{"compound": "monoclinic BiSeBr", "space_group": "P21/m", "method": "optPBE-vdW", "E_f [eV atom⁻¹]": -0.70}
{"compound": "orthorhombic TlF", "space_group": "Pbcm", "method": "PET-MAD-S 1.6 (machine-learned potential)", "remark": "doubtful: it includes the strain energy of another functional's geometry", "E_f [eV atom⁻¹]": -1.91, "expt.": "formation enthalpy = -327 kJ/mol, or -1.69 eV/atom (orthorhombic, 298 K)"}
{"compound": "FePb2C6As6", "space_group": "P-31m", "method": "mBEEF", "remark": "doubtful: it includes the strain energy of another functional's geometry", "E_f [eV atom⁻¹]": 1.18}
{"compound": "monoclinic PbMoSe3Te", "space_group": "Pm", "method": "r2SCAN+rVV10", "E_f [eV atom⁻¹]": -0.21}
{"compound": "Ga3PAsSb", "space_group": "P3m1", "system": "P3m1 order with 25% unlike pairs", "method": "PET-MAD-S 1.6 (machine-learned potential)", "E_f [eV atom⁻¹]": -0.34}
{"compound": "monoclinic Cu2SiSe3", "space_group": "Cm", "system": "Cm chemical order, 50% hetero-pairs", "method": "rSCAN", "remark": "doubtful: it includes the strain energy of another functional's geometry", "E_f [eV atom⁻¹]": -0.25}
{"compound": "hexagonal ScNi3Ga2", "space_group": "P63/mmc", "method": "PET-OMat-S (machine-learned potential)", "E_f [eV atom⁻¹]": -0.54}
{"compound": "Y2RuPt3Si4", "space_group": "P-4m2", "method": "PBEsol", "E_f [eV atom⁻¹]": -1.14}